Simulation summary

formula; space group; theory; remark; formation energy [eV/atom]
Cs2SnCl2I2; I4/mmm; r²SCAN; -; -1.64
CdHfF6; Fm-3m; GGA-PBEsol; -; -3.21
Sc-Zn-Al-In compound Sc6Zn2AlIn3; I4mm; LDA; doubtful: it includes the strain energy of another functional's geometry; -0.47
copper hafnium oxide CuHfO3; R3c; GGA-PBEsol; -; -2.21
Hf-W-Pd-Au compound Hf6W3Pd2Au; Cmmm; WC; doubtful: it includes the strain energy of another functional's geometry; -0.35
Hf-Zr-Cu compound HfZr4Cu; P4/mmm; PET-MAD-S 1.6 (machine-learned potential); -; -0.03
Na2SrSbF; P4/mmm; GGA-PBEsol; -; -1.57
Ba-Sr compound BaSr; Pmmn; HSE; doubtful: it includes the strain energy of another functional's geometry; 0.04
Ca2RuN2; I4/mmm; GGA-PBEsol; -; -0.63
LuSbO4; P2_1/c; r²SCAN; -; -2.57
Sc2CF2; P-3m1; r²SCAN; -; -2.74
hafnium tungsten oxide HfWO4; Cmmm; MS2; doubtful: it includes the strain energy of another functional's geometry; -2.59
CdAlSiN3; P21; HSE; -; -0.91
Ba3Mg3AsP2H3; R3; HSE; -; -0.92
Mn-Ir-Sn compound Mn2IrSn; F-43m; RPA@PBEsol; "not the ground state; doubtful: it includes the strain energy of another functional's geometry"; -0.16
Ta-Ni-Al compound TaNiAl; P-6m2; WC; doubtful: it includes the strain energy of another functional's geometry; -0.30